First-principles data

Within r2SCAN+rVV10, K₄NbO₁₂Ta₃ in Im3̄m (-1% biaxial strain parallel to (111)) is found to have a calculated minimum vertical band gap of 2.449 eV.